{"formula": "Ge₂NiYZn", "sg": "#119", "xc": "r2SCAN", "atomic volume [A^3/atom]": 16.8}
{"formula": "K2VP2S7", "sg": "C2/m", "xc": "r²SCAN+rVV10", "VBM-referenced center of mass of the occupied S 3p partial DOS [eV]": -2.74}
{"formula": "La3Pt3Bi4", "sg": "I-43d", "xc": "r²SCAN+rVV10", "bare intraband plasma frequency ħω_p [eV]": 1.63, "first (lowest) plasmon energy [eV]": 12.77, "solar absorptance αs (opaque) [%]": 52, "light transmittance τv of a 10 nm layer [%]": 24, "average interband contribution to Im(ε) in the 800–2500 nm range": 23}
{"formula": "Mo₃RuV₃", "sg": "#11", "xc": "r2SCAN", "400–700 nm absorption cross section per volume of a sphere in water in the small-particle limit [μm²/μm³]": 8.8, "700–1350 nm absorption cross section per volume of a sphere in water in the small-particle limit [μm²/μm³]": 3.3}